According to GGA-PBEsol, Re$_5$Ga [Cmmm] (+3% biaxial strain in the (100) plane) has an average DOS within approximately ±0.2 eV of the Fermi level of 1.047 states/eV per atom, an E(ε) − E(0) of 28.22 meV atom⁻¹ and a mean in-plane stress (negative in compression) of 9.422 GPa.
At the MACE-MPA-0 (machine-learned potential) level, Sr$_2$ZnO$_2$I$_2$ [C2/m] (remark: without LO-TO splitting) shows a highest phonon wavenumber at q = 0 (without LO–TO splitting) of 633 1/cm.
According to GGA-PBEsol, Ga5P4As [Imm2] has a direction-averaged hole mass m$_h$ (harmonic mean) of 0.206 m0, a Voigt–Reuss–Hill shear modulus of 51.17 GPa, a modulus of elasticity (Hill average) of 126.9 GPa, a Poisson's ratio (Hill) of 0.240 and a Vickers hardness H$_V$ from an empirical formula of 7.726 GPa.
According to GGA-PBEsol, HfTiZnIn [P4mm] has a cell volume per atom of 18 A^3/atom.
According to r²SCAN, Rb2I2BrCl [Cm] (1 + 1 superlattice) has an E$_{form}$ of -1.5 eV per atom.
According to MACE-MPA-0 (machine-learned potential), cubic intermetallic Nb₆AlBi [Pm-3] (lattice fixed to that of Nb₆InBi) has a frequency of the lowest Γ-point optical mode (negative values denote imaginary frequencies) of 93.17 1/cm.
At the PET-OMat-S+D3(BJ) (machine-learned potential) level, ordered CdS$_{0.4}$Se$_{0.6}$ [R3m] shows a cell volume per atom of 27 A^3/atom.
At the MACE-MPA-0+D3(BJ) (machine-learned potential) level, CuBO$_2$ [C2/c] shows a cell volume per atom of 11 A^3/atom.
According to HSE, Ag$_2$SiTeO$_6$ [R3] has an effective mass of electrons of 0.33 m0.
At the GFN1-xTB (tight binding) level, InAl$_5$As$_3$P$_3$ [P3m1] shows a cell volume per atom of 22 A^3/atom.
At the HSE level, VTiSi [I4/mmm] shows a cell volume per atom of 14 A^3/atom.
According to GGA-PBEsol, Hf$_2$GaP [Cmcm] has a cell volume per atom of 18 A^3/atom.
According to r²SCAN, Co$_3$Ni [Pm$\bar{3}$m] (at 6 GPa) (remark: without LO-TO splitting) has a highest phonon wavenumber at q = 0 (without LO–TO splitting) of 275 1/cm.
At the optB88-vdW level, Sr$_4$BiTe$_2$Br [I4/mmm] shows an E$_{form}$ of -1.7 eV per atom.
At the vdW-DF-cx level, HfTi$_2$Pt$_9$ [P$\bar{3}$m1] shows an average DOS within approximately ±0.4 eV of the Fermi level of 0.629 states/eV per atom.
At the r²SCAN level, ordered In$_{0.25}$Al$_{0.75}$N [Amm2] (-1.5% biaxial strain in the (001) plane) shows an a-axis length of 3.145 Å, a unit cell dimension b of 6.324 Å, a length of lattice vector c of 9.225 Å, a mass density of 4.558 g/cm^3, a mean distance to the closest neighbouring atom of 1.909 Å and a smallest first-neighbour distance of nitrogen of 1.842 Å.
At the DFT-LDA level, Cr$_2$Ru$_3$Ir$_3$ [Fmmm] shows a magnetic moment per atom of 0.1 μB/atom.
At the HSE level, ZrNi4Au [F-43m] shows an average DOS within approximately ±0.2 eV of the Fermi level of 0.403 states/eV per atom.
According to GGA-PBEsol, BaSrMg2 [P4/mmm] has a frequency of the lowest Γ-point optical mode (negative values denote imaginary frequencies) of 36.24 1/cm.
According to rVV10, Co$_4$S$_3$OCl$_4$ [P3m1] (remark: without LO-TO splitting) has a highest phonon wavenumber at q = 0 (without LO–TO splitting) of 497 1/cm.
At the GGA-PBEsol level, Zr$_2$Cu$_4$ZnAl [P$\bar{3}$m1] shows an E$_{form}$ of -0.3 eV per atom.
According to r²SCAN, MgCd$_2$Sb$_2$ [P$\bar{3}$m1] (on the lattice of MgCd2As2) has a calculated band gap of 0.0 eV.
According to PBEsol+DMFT, Fe$_3$CoS$_4$ [I$\bar{4}$2m] has a maximum dynamically screened moment of a d shell in the paramagnetic state of 0.197 μ_B, a largest unscreened (instantaneous) d-shell local moment of 1.805 μ_B and a quasiparticle mass enhancement of 1.360.
According to r²SCAN+rVV10, ordered W$_{0.75}$Mo$_{0.25}$Se$_2$ [P$\bar{6}$m2] (-1.2% biaxial strain in the (0001) plane) has a cell volume per atom of 20 A^3/atom.